{"compound": "In₇PAs₆", "space_group": "#160", "method": "r2SCAN+D4", "remark": "doubtful: the gap is so narrow that the bands may be inverted", "mean electron mass [electron masses]": 0.02}
{"compound": "Cd2SbAsS4Br2", "space_group": "Cm", "method": "vdW-DF", "remark": "doubtful", "mean electron mass [electron masses]": 0.45}
{"compound": "Zn₃STe₂", "space_group": "#36", "method": "SG4", "mean electron mass [electron masses]": 0.11}
{"compound": "Ga2Al5As5Sb2", "space_group": "R3m", "method": "vdW-DF-cx", "mean electron mass [electron masses]": 0.36}
{"compound": "gallium orthoniobate (GaNbO₄)", "space_group": "#18", "method": "revTPSS", "mean electron mass [electron masses]": 1.02}
{"compound": "LiAuMoO₄", "space_group": "#82", "method": "r²SCAN", "mean electron mass [electron masses]": 0.85}
{"compound": "CdZn₂SeTe₂", "space_group": "#156", "method": "GLLB-SC", "mean electron mass [electron masses]": 0.09}
{"compound": "zinc silicon nitride (ZnSiN₂)", "space_group": "#122", "method": "PBEsol", "mean electron mass [electron masses]": 0.35}
{"compound": "NaCdCl₃", "space_group": "#221", "method": "LDA", "mean electron mass [electron masses]": 0.24}
{"compound": "KRbMg₂Ag₂Te₄", "space_group": "#21", "method": "TASK", "mean electron mass [electron masses]": 0.26}
{"compound": "Sr2NF", "space_group": "Fd-3m", "method": "SOGGA11", "mean electron mass [electron masses]": 0.78}
{"compound": "Na2TiWN4", "space_group": "I-4", "method": "r²SCAN", "remark": "doubtful", "mean electron mass [electron masses]": 0.85}
{"compound": "NaAuBaTe₂", "space_group": "#13", "method": "optPBE-vdW", "mean electron mass [electron masses]": 0.39}
{"compound": "MgCdZn₂O₄", "space_group": "#38", "method": "LDA", "mean electron mass [electron masses]": 0.16}
{"compound": "Cd₂HgBe₂S₅", "space_group": "#160", "method": "HSE06", "mean electron mass [electron masses]": 0.23}
{"compound": "Sc₄In₃GaO₁₂", "space_group": "#2", "method": "r²SCAN", "mean electron mass [electron masses]": 0.46}
{"compound": "TlGa₂Al₃As₆", "space_group": "#156", "method": "r²SCAN", "mean electron mass [electron masses]": 0.06}
{"compound": "CdInAlSe₃Te", "space_group": "#1", "method": "r2SCAN+D3(BJ)-ATM", "mean electron mass [electron masses]": 0.18}
{"compound": "Cs2Au2TiS4", "space_group": "C222", "method": "PBEsol", "mean electron mass [electron masses]": 0.58}
{"compound": "CaSn₂Se₃", "space_group": "#164", "method": "r2SCAN+SOC", "mean electron mass [electron masses]": 0.17}
{"compound": "KLi₂As", "space_group": "#166", "method": "vdW-DF2", "mean electron mass [electron masses]": 0.16}
{"compound": "CsLiSeO₄", "space_group": "#216", "method": "PBEsol", "mean electron mass [electron masses]": 0.70}
{"compound": "PbCd₃TeSSe₂", "space_group": "#8", "method": "PBEsol", "mean electron mass [electron masses]": 0.27}
{"compound": "MgGaInSe2Te2", "space_group": "C2", "method": "r2SCAN+rVV10", "mean electron mass [electron masses]": 0.18}